Simulation summary

Hf7CN6 (R-3m), -1% biaxial strain in the (0001) plane | r2SCAN | strain component in the direction normal to (0001) 0.810 %
rhombohedral ordered Mg0.5Zn0.5O (R3m, #160), +1.6% biaxial strain in the (0001) plane | PBEsol | strain component in the direction normal to (0001) -1.190 %
rhombohedral Sn2GeSi4 (R3m, #160), +1% biaxial strain in the (0001) plane | PBE | strain component in the direction normal to (0001) -0.397 %
trigonal PbGeSe3 (P3m1, #156), -3% biaxial strain in the (0001) plane | rVV10 | strain component in the direction normal to (0001) 4.318 %
trigonal InGaSSe (P3m1, #156), +2.4% biaxial strain in the (0001) plane | PBE+D3(BJ) | strain component in the direction normal to (0001) -1.645 %
hexagonal ordered W0.5Mo0.5Se2 (P-6m2, #187), +4.5% biaxial strain in the (0001) plane | PBE+D3(BJ) | strain component in the direction normal to (0001) -1.675 %
rhombohedral Hf2Zr2N3 (R3m, #160), +0.8% biaxial strain in the (0001) plane | PBE | strain component in the direction normal to (0001) -0.512 %
rhombohedral K4ZnP2 (R-3m, #166), +1.5% biaxial strain in the (0001) plane | PBEsol | strain component in the direction normal to (0001) -0.508 %
Ge3SiO8 (R-3), +2.4% biaxial strain in the (0001) plane | PBEsol | strain component in the direction normal to (0001) -1.338 %
YSc2In2N5 (R3m), -1.5% biaxial strain in the (0001) plane | PBE | strain component in the direction normal to (0001) 0.789 %
trigonal TiPt4Te6Se4 (P3m1, #156), +1.2% biaxial strain in the (0001) plane | rev-vdW-DF2 | strain component in the direction normal to (0001) -1.566 %
rhombohedral MnTi2SnO6 (R3, #146), +1% biaxial strain in the (0001) plane | PBEsol | strain component in the direction normal to (0001) -0.845 %
trigonal CdMgSSe (P3m1, #156), +0.75% biaxial strain in the (0001) plane | PBE | strain component in the direction normal to (0001) -0.655 %
trigonal HfSnSSe3 (P3m1, #156), +1.5% biaxial strain in the (0001) plane | PBE+D3(BJ) | strain component in the direction normal to (0001) -0.876 %
hexagonal FeSe, +1.5% biaxial strain in the (0001) plane | PBE | strain component in the direction normal to (0001) -0.765 %
hexagonal BaVSe3 (P6_3/mmc, #194), +2% biaxial strain in the (0001) plane | PBE | strain component in the direction normal to (0001) -1.033 %
trigonal Bi2SbSe3 (P3m1, #156), -1% biaxial strain in the (0001) plane | PBE+D3(BJ) | strain component in the direction normal to (0001) 1.195 %
rhombohedral CoAl (R-3m, #166), -1% biaxial strain in the (0001) plane | PBE | strain component in the direction normal to (0001) 0.462 %
hexagonal NbMo2ReS8 (P-6m2, #187), +0.8% biaxial strain in the (0001) plane | PBE+D3(BJ) | strain component in the direction normal to (0001) -0.208 %
In2B5AlN8 (P3m1), +1% biaxial strain in the (0001) plane | PBE | strain component in the direction normal to (0001) -0.348 %
trigonal Sn3S4Se2 (P3m1, #156), +3.6% biaxial strain in the (0001) plane | PBE+D3(BJ) | strain component in the direction normal to (0001) -4.076 %
Pb3CdSSe3 (R3m), -2% biaxial strain in the (0001) plane | PBEsol | strain component in the direction normal to (0001) 2.247 %
In3GaP3As (R3m), +2% biaxial strain in the (0001) plane | PBEsol | strain component in the direction normal to (0001) -1.121 %
hexagonal ordered W0.25Mo0.75S2 (P-6m2, #187), -1% biaxial strain in the (0001) plane | PBE+D3(BJ) | strain component in the direction normal to (0001) 0.345 %
hexagonal Ag2Ga (P-62m, #189), +1% biaxial strain in the (0001) plane | PBE | strain component in the direction normal to (0001) -0.760 %
trigonal Ga3P2Sb (P3m1, #156), -2% biaxial strain in the (0001) plane | r2SCAN | strain component in the direction normal to (0001) 0.877 %
rhombohedral In3Al4P3As4 (R3m, #160), +0.8% biaxial strain in the (0001) plane | PBEsol | strain component in the direction normal to (0001) -0.452 %
trigonal W2Mo2S5Se3 (P3m1, #156), +1.2% biaxial strain in the (0001) plane | r2SCAN+D3(BJ) | strain component in the direction normal to (0001) -0.459 %
SrHfZn6Ge3 (P-6), -0.8% biaxial strain in the (0001) plane | PBEsol | strain component in the direction normal to (0001) 0.611 %
trigonal Pt2TlS3 (P-3m1, #164), -1.5% biaxial strain in the (0001) plane | PBE | strain component in the direction normal to (0001) 2.365 %
rhombohedral Pt3Se4S2 (R3, #146), -1% biaxial strain in the (0001) plane | PBE+D3(BJ) | strain component in the direction normal to (0001) 1.599 %
Cu6Zn (R-3m), +1.5% biaxial strain in the (0001) plane | PBEsol | strain component in the direction normal to (0001) -1.020 %